First-principles data

## 2H-WSe2 (space group P63/mmc), interstitial Ar
r2SCAN+rVV10 results
distance from the Ar atom to its nearest neighbour, Se (charge 0): 2.76 Å